First-principles data

According to SevenNet-0 (machine-learned potential), LaFeCo₂ (R-3m) has a lowest zone-centre optic mode frequency (negative when imaginary) of 41.12 1/cm.